First-principles data

Q: What does LDA give for AgCuZnSiTe4 in #82?
A: The enthalpy of formation is -0.1 eV per atom.